Calculated properties

AM05 gives a neutral Cs vacancy (12-fold site) in Cs3ScV2O8 (P-3m1) (28-atom cell) a cell spin magnetic moment of 1 μB and a largest atomic spin magnetic moment of 0.080 μB.
GGA-PBE gives a sulfur-for-chlorine substitution (S_{Cl}) (site 3 of 3) in Cs5RbCl6 (cesium rubidium chloride) (P-3m1) (1 in 18) a cell spin magnetic moment of 1 μB and a largest atomic spin magnetic moment of 0.969 μB.
GGA-PBE gives a fluorine-for-oxygen substitution (F_{O}) (site 4 of 4) in LuScSi2O7 (C2) (1 in 21) a cell spin magnetic moment of 0.926 μB and a largest atomic spin magnetic moment of 0.225 μB.
GGA-PBEsol gives La substituting for Ba in Ba2CaWO6 (I4/m) (1 in 6) (remark: doubtful) a cell spin magnetic moment of 0.104 μB and a largest atomic spin magnetic moment of 0.026 μB.
r2SCAN+rVV10 gives a nitrogen-for-oxygen substitution (N_{O}) in NbOCl3 (niobium oxytrichloride) (P-421m) (25% N) a cell spin magnetic moment of 1 μB and a largest atomic spin magnetic moment of 0.684 μB.
revPBE+D3(BJ) predicts that the neutral silicon vacancy (V_{Si}) (site 3 of 3) in ordered Ge1.5Si1.5N4 (Pm) (28-atom cell) (remark: doubtful) has a cell spin magnetic moment of 4 μB.
GGA-PBE predicts that a neutral Si vacancy (6-fold site) in GeSi5N8 (R-3m) (28-atom cell) (remark: doubtful: the moment doesn't fit the electron count, so bands are partly filled on this k-mesh) has a cell spin magnetic moment of 0.628 μB and a largest atomic spin magnetic moment of 0.084 μB.
r2SCAN+D3(BJ) predicts that the neutral magnesium vacancy (V_{Mg}) (4-fold site) in Mg2Sn3O8 (magnesium tin oxide) (P63mc) (26-atom cell) has a cell spin magnetic moment of 2 μB and a largest atomic spin magnetic moment of 0.557 μB.
GGA-PBE predicts that a neutral Mn vacancy in MnSO4 (Cmcm) (36-atom cell) has a cell spin magnetic moment of 23 μB and a largest atomic spin magnetic moment of 4.426 μB.
DFT-LDA gives an iron-for-silicon substitution (Fe_{Si}) in YScSi2O7 (C2) (1 in 6) a cell spin magnetic moment of 4 μB and a largest atomic spin magnetic moment of 3.121 μB.
WC gives N substituting for O (next to 3 Mg and 1 Zn) in Mg2Zn3O5 (Imm2) (20% N) a cell spin magnetic moment of 1 μB and a largest atomic spin magnetic moment of 0.776 μB.
DFT-LDA gives the neutral nitrogen vacancy (V_{N}) (site 1 of 2) in β-silicon nitride (42-atom cell) a cell spin magnetic moment of 1 μB and a largest atomic spin magnetic moment of 0.258 μB.
r²SCAN gives a gallium-for-germanium substitution (Ga_{Ge}) (site 1 of 2) in HfSnGe2O8 (I-4) (1 in 8) a cell spin magnetic moment of 1 μB and a largest atomic spin magnetic moment of 0.099 μB.
PW91 predicts that the neutral germanium vacancy (V_{Ge}) (site 1 of 5) in ordered Si0.5Ge2.5N4 (Pm) (28-atom cell) has a cell spin magnetic moment of 4.001 μB and a largest atomic spin magnetic moment of 0.601 μB.
PBE0 gives a neutral As vacancy in wurtzite AlAs (P63mc) (72-atom cell) (remark: doubtful) a cell spin magnetic moment of 1 μB.
PBE+D3(BJ) gives an iodine-for-tellurium substitution (I_{Te}) (next to 3 V) in WVS2Te2 (P3m1) (1 in 8) a cell spin magnetic moment of 1.667 μB and a largest atomic spin magnetic moment of 0.376 μB.
GGA-PBE gives an indium-for-silicon substitution (In_{Si}) (next to 4 Si) in ordered Si0.625Ge0.375 (P-43m) (20% In) (remark: doubtful) a cell spin magnetic moment of 0.312 μB and a largest atomic spin magnetic moment of 0.026 μB.
SCAN predicts that the neutral fluorine interstitial (F_{i}) in ordered Ge0.75Si0.25O2 (P2) (24-atom cell) has a cell spin magnetic moment of 1 μB and a largest atomic spin magnetic moment of 0.430 μB.
PBE+D3(BJ) predicts that the neutral arsenic vacancy (V_{As}) (site 1 of 5) in Ga6PAs5 (P3m1) (36-atom cell) (remark: doubtful) has a cell spin magnetic moment of 0.243 μB and a largest atomic spin magnetic moment of 0.022 μB.
GGA-PBE predicts that the neutral nitrogen vacancy (V_{N}) in wurtzite aluminum nitride (P63mc) (48-atom cell) has a cell spin magnetic moment of 0.999 μB and a largest atomic spin magnetic moment of 0.090 μB.
r²SCAN predicts that a neutral N interstitial in GeSiN2O (Cc) (30-atom cell) has a cell spin magnetic moment of 1 μB and a largest atomic spin magnetic moment of 0.462 μB.
HSE06@PBE predicts that an aluminum-for-lead substitution (Al_{Pb}) (site 2 of 2) in Pb2SnI6 (lead tin iodide) (P3m1) (1 in 8) (remark: doubtful) has a cell spin magnetic moment of 0.989 μB and a largest atomic spin magnetic moment of 0.244 μB.
GGA-PBE predicts that a nitrogen-for-oxygen substitution (N_{O}) (site 1 of 4) in LaTaO4 (lanthanum tantalate) (Cmc21) (12.5% N) has a cell spin magnetic moment of 1 μB.
GGA-PBEsol predicts that a potassium-for-barium substitution (K_{Ba}) in orthorhombic barium titanate (1 in 6) (remark: doubtful) has a cell spin magnetic moment of 0.322 μB and a largest atomic spin magnetic moment of 0.027 μB.